DFT results

ωB97X-D3(BJ) run on gaseous ClNO⁺, doublet, in loosely held pieces, cation of: nitrosyl chloride finished: N-O distance = 1.065 Å, N-Cl distance = 2.631 Å, Cl-N-O angle = 114 degrees
ωB97X-D3(BJ) run on the product complex of the gas-phase oxygen transfer Ru(PhEt) + N2O → RuO(PhEt) + N2, triplet; PhEt: ethylbenzene finished: N-O distance (bond that the reaction breaks) = 2.69 Å, N-O Mayer bond order (bond that the reaction breaks) = 0.00, Ru-O distance (bond that the reaction forms) = 1.77 Å, Ru-O Mayer bond order (bond that the reaction forms) = 1.50
PBE0-D3(BJ) run on gaseous NO finished: N-O distance = 1.14 Å
ωB97X-D3(BJ) run on the reactant complex of the gas-phase oxygen transfer Ru(C6H6) + N2O → RuO(C6H6) + N2, triplet finished: N-O distance (bond that the reaction breaks) = 1.35 Å, N-O Mayer bond order (bond that the reaction breaks) = 1.08, Ru-O distance (bond that the reaction forms) = 2.07 Å, Ru-O Mayer bond order (bond that the reaction forms) = 0.49